## P-3m1 tin diselenide (0001) covered by R-3m Pt2Te3(0001)
r2SCAN+rVV10 results
remark: this method failed a lab check: work of separation
work of interfacial separation: 0.34 J/m²

## Pnma germanium selenide (001) covered by F-43m zinc telluride (110)
r2SCAN+rVV10 results
work of interfacial separation: 0.27 J/m²
smallest cross-interface atomic separation: 2.48 Å
interfacial dipole: 0.08 eV

## I-4 zinc gallium telluride (100) covered by Fm-3m magnesium sulfide (100)
r2SCAN+rVV10 results
work of interfacial separation: 0.16 J/m²
smallest cross-interface atomic separation: 3.33 Å
interfacial dipole: -0.07 eV

## P4_2/mnm iridium oxide (110) covered by Fm-3m neodymium monosulfide (100)
r2SCAN+rVV10 results
work of interfacial separation: 2.97 J/m²
smallest cross-interface atomic separation: 2.25 Å
V_CPD: -3.76 eV

## P6/mmm ScB2(10-11) on Pnma GeSe(100)
r2SCAN+rVV10 results
remark: this method failed a lab check: work of separation
work of interfacial separation: 1.55 J/m²

## P21/m HfSe3(001) on P2/c InTaO4(110)
r2SCAN+rVV10 results
work of interfacial separation: 0.43 J/m²
smallest cross-interface atomic separation: 3.16 Å
interfacial dipole: -0.77 eV

## P2/c YTaO4(010) on C2/m In2Ge2O7(110)
r2SCAN+rVV10 results
work of interfacial separation: 2.16 J/m²
smallest cross-interface atomic separation: 2.14 Å
interfacial dipole: -0.20 eV

## P6_3/mmc Zr2InN(0001) covered by Imma BaAg2(011)
r2SCAN+rVV10 results
work of interfacial separation: 1.96 J/m²
smallest cross-interface atomic separation: 2.82 Å
V_CPD: -2.27 eV